Simulation summary

According to r2SCAN, Ti_Rh at the Σ3 (112)[1-10] STGB in CsCl-type RhAl (substitutional at the most open Rh site, one solute per 0.87 nm²) (remark: not checked against measurements) has a segregation energy from a substitutional site in bulk RhAl (negative if bound) of -0.67 eV.

According to PBEsol, a periodically ordered alloy containing 1 As_Si per 8 Si lattice sites in silicon (Fd-3m) (neutral Si7As supercell, space group P-43m, uniaxial tension along [111], all other stress components relaxed) (remark: not checked against measurements; earlier instabilities weren't tested) has an ideal tensile strength (first peak of the true stress) of 15.0 GPa, an engineering tensile strain at the peak stress of 22.5 % and a change in the ideal tensile strength from the pure host's of -25.6 %.

According to HISS, regular Al-O bonding site near the all-amorphous interface of Al2O3 on InGaZnO4 (0.8 Å into the amorphous Al2O3 from interface 2, total charge 0, reaction: Al-O + H2 → Al-H + H-O) (remark: one path at one site in one model; the end is hardly a minimum; not checked against measurements) has an energy of the final state relative to the neutral site alone and H2 in the gas of 1.36 eV.

According to HSE06 on r²SCAN geometries, an O atom (bonded to 1 In, 1 Ga and 2 Zn; to 1 In, 1 Ga and 1 Zn without the defect; 2.81 Å from the defect) at interstitial H (charge -1; as a hydroxyl; nearest metals Ga at 2.4 Å, Zn at 2.6 Å, Ga at 2.6 Å, In at 2.7 Å and In at 2.9 Å) in amorphous InGaZnO4 generated with a cooling rate of 3 K/ps (remark: such values missed their lab check; a learned potential made the glass; metals trap two of the electrons, and in HSE06 such forms are almost never as stable as charge +1; includes a lasting rearrangement of the glass) has a quadrupole coupling C_Q of ¹⁷O of 6.30 MHz.

At the HSE06 (partly with r²SCAN force constants) + T-matrix and Boltzmann transport level, a P_Al center in aluminum antimonide (uncharged defects at 1E20/cm3, 300 K, relaxation-time approx.) (remark: the same calculation in r2SCAN missed its lab check; from a small supercell, whose images affect the defect strongly) shows a phonon frequency (below which 50% of the heat is carried) of 2.2 THz and a phonon mean free path (below which 50% of the heat is carried) of 120 nm.

At the r²SCAN+rVV10 with HSE06 band edges level, an Ir_W center in 2H-tungsten diselenide (remark: spin-orbit coupling matters here, and is left out; less sure for a partly filled d or f shell) shows a transition level above valence band (+1/0) of 0.67 eV, a transition level below conduction band (+1/0) of 0.83 eV, a transition level above valence band (0/-1) of 0.92 eV and a transition level below conduction band (0/-1) of 0.59 eV.

According to ωB97X-D3(BJ), gaseous TeH(NEtMe) (name: (ethylmethylamido)hydridotellurium) has a Te-H distance (center to ligand) of 1.671 Å, a Te-N distance of 2.009 Å and a H-Te-N angle of 97 degrees.

According to LAK on r²SCAN geometries, an In atom (bonded to 4 O and 1 H; to 5 O without the defect; 2.09 Å from the defect) at interstitial H (charge -1; as H on metal; nearest metals In at 2.0 Å, In at 2.1 Å, Zn at 2.4 Å, Zn at 2.6 Å and Zn at 2.7 Å) in amorphous In-Zn-O with In:Zn = 1:3 (remark: such values missed their lab check, which had only other elements; a learned potential made the glass; usually not the lowest form at this charge; the sign means little, as η is near 1) has a quadrupole coupling C_Q of ¹¹⁵In of -241 MHz.